PBE gives Ga₄In₂Au₃ (space group P-3m1) a density of states within about 0.4 eV of the Fermi energy of 0.318 states/eV per atom. WC predicts that β-Ti3Au (space group Pm-3n) has a density of states within about 0.4 eV of the Fermi energy of 1.136 states/eV per atom. r²SCAN predicts that a substitutional Pb impurity at the In site (next to 4 Sb) in Ga₄In₂AsSb₅ (space group Pm) (on 1 of 4 sublattice sites) has a density of states within about 0.4 eV of the Fermi energy of 0.127 states/eV per atom. PBEsol gives a neutral vacancy on the Cu sublattice (site 2 of 3) in Al₆Cu₃Pt (space group P3m1) (simulation box of 30 atoms) a density of states within about 0.4 eV of the Fermi energy of 0.254 states/eV per atom. PBEsol predicts that the neutral O interstitial in Mo₆SbS₈ (space group R-3) (simulation box of 30 atoms) has a density of states within about 0.4 eV of the Fermi energy of 0.339 states/eV per atom. PBEsol gives VTaTi₂O₈ (space group Pmm2) a density of states within about 0.4 eV of the Fermi energy of 0.305 states/eV per atom, a spin polarization around the Fermi energy of 51.29 %, a maximum local spin moment of 1.298 μ_B and a mixing energy relative to TiVO₄ and TiTaO₄ in the P21/m structure of -33.77 meV/atom. PBE gives the neutral O interstitial in L12 Ru₃Nb (simulation box of 32 atoms) a density of states within about 0.4 eV of the Fermi energy of 0.990 states/eV per atom. PBEsol gives diruthenium phosphide (Ru₂P) (space group Pnma) a density of states within about 0.4 eV of the Fermi energy of 0.899 states/eV per atom.